Formula  System  Functional  Remark  Density of atomic contacts across the interface between film-side N and electrode-side Mo [per nm²]  Minimum N(film)–Mo(electrode) interatomic distance d_min [Å]  Interatomic distance averaged over N(film)···Mo(electrode) contacts [Å]  Density of atomic contacts across the interface between film-side Al and electrode-side Mo [per nm²]  Minimum Al(film)–Mo(electrode) interatomic distance d_min [Å]  Interatomic distance averaged over Al(film)···Mo(electrode) contacts [Å]
a shorted capacitor of wurtzite Al0.67Sc0.33N (0001) between Pt(111) electrodes  8 cation planes thick, ordered alloy with zigzag chains of the rarer cation, fcc Pt strained to fit the film, abrupt single-domain model, with Mo in place of the metal of the electrode's first plane at its top interface, polarized away from the top interface, at the interface that the polarization points away from  r2SCAN+rVV10  not checked against measurements; an electrode reconstructed  25.3  2.25  2.32  14.5  2.64  2.86
short-circuited Mo(110)/wurtzite Al0.67Sc0.33N(0001)/Mo(110) capacitor  8 cation planes thick, ordered alloy with zigzag chains of the rarer cation, bcc Mo strained to fit the film, abrupt single-domain model, with Al in place of all the outermost cations at its top interface, polarized toward the top interface, at the interface that the polarization points toward  r2SCAN+rVV10  not checked against measurements  1.2  2.62  2.62  24.1  2.69  2.93